First-principles data

Within rev-vdW-DF2, the reaction Al(Me-amd)(CH3)* → Al(CH3)* + Me-amd* on Al/Cu-terminated θ-CuAl2(101) (Me-amd: N,N'-dimethylacetamidinate) is found to have a length of the breaking Al-N bond in the transition state of 2.48 Å, an absolute value of the transition-state imaginary frequency, frozen slab of 45 1/cm, a net QTAIM charge on the adsorbate in the transition state of -0.50 e and a ΔE_ZPE‡ for the forward reaction of 0.00 eV.